Simulation summary

Q: What does PW91 give for a nanosheet of ZrSe₂?
A: The electron affinity (EA) is 5.14 eV.

Q: What does PBEsol+D3 give for Cd3ZnS3Se (space group R3m)?
A: The theoretical widest band gap in the vicinity of the Fermi level is 0.956 eV and the theoretical HOMO-LUMO gap is 0.956 eV.

Task: estimate the r2SCAN result for a sheet of MgSn5O6 (remark: doubtful).
Answer: electron affinity (EA) 2.68 eV

Q: What does SevenNet-l3i5+D3(BJ) (machine-learned potential) give for a nanosheet of 3R-MoSSe (space group R3m) (1L nanosheet)?
A: The cleavage energy Ecl is 0.53 J/m2.